{"formula": "Rb2HfO2(O2)", "sg": "C2/c", "xc": "PBE0", "calculated band gap [eV]": 6.10}
{"formula": "PaS2I", "sg": "Cmcm", "xc": "r2SCAN+rVV10", "E_f [eV/atom]": -1.53}
{"formula": "LiNbO3-type LiReO3", "xc": "DFT (r2SCAN)", "incompressibility [GPa]": 151}
{"formula": "W", "sg": "Im-3m", "case": "(110) surface", "xc": "RPBE", "RPBE adsorption energy of O [eV]": -1.46}
{"formula": "KVO3 (potassium metavanadate)", "sg": "Pbcm", "xc": "r2SCAN+U+rVV10", "crystal density [g cm⁻³]": 3.02, "formation energy with respect to competing phases [meV/atom]": -20, "lab value": "density 2.848 g/cm³ (orthorhombic, calculated from measured cell, X-ray density)"}
{"formula": "Be4ThN4", "sg": "I4/m", "xc": "DFT (r2SCAN)", "E_f [eV/atom]": -1.25}
{"formula": "Lu5Si9N17", "sg": "P-42m", "xc": "DFT (r2SCAN)", "crystal density [g cm⁻³]": 5.96, "formation energy with respect to competing phases [meV/atom]": 76, "cohesive energy per atom [eV/atom]": 6.14}
{"formula": "Bi2Al4O9", "sg": "Pbam", "xc": "DFT-PBEsol", "E_f [eV/atom]": -2.49}
{"formula": "NaMg4Ta9Zn2B24", "sg": "P6/mmm", "xc": "DFT (r2SCAN)", "E_f [eV/atom]": -0.45}
{"formula": "ScInTe2", "sg": "R-3m", "xc": "r2SCAN+rVV10", "elongation of the equilibrium crystal shape": 1, "equilibrium morphology flatness": 1.56, "Wulff area ratio A_{hkl}/A_total for the dominant form [%]": 41, "area-averaged γ of the equilibrium crystal shape (ECS) [J m⁻²]": 0.39, "formation energy of a 5-nanometer particle [eV/atom]": -0.890, "Wulff shape sphericity Ψ": 0.89}
{"formula": "Mg3VS4", "sg": "Cmmm", "xc": "hybrid DFT (HSE06)", "calculated band gap [eV]": 2.89}
{"formula": "Sr23SiO24", "sg": "Amm2", "xc": "DFT (r2SCAN)", "mean atomic volume [Å3/atom]": 17.2}
{"formula": "BaCo2Al9", "sg": "P6/mmm", "xc": "DFT (r2SCAN)", "mean atomic volume [Å3/atom]": 17.7}
{"formula": "(N2O)(SO2F2)2", "sg": "P1", "xc": "r2SCAN+rVV10", "E_f [eV/atom]": -1.27}
{"formula": "Sr16W7SeO40", "sg": "Pm", "xc": "r2SCANh", "mean atomic volume [Å3/atom]": 13.5}
{"formula": "NiCuZnAl", "sg": "F-43m", "xc": "DFT (r2SCAN)", "incompressibility [GPa]": 155}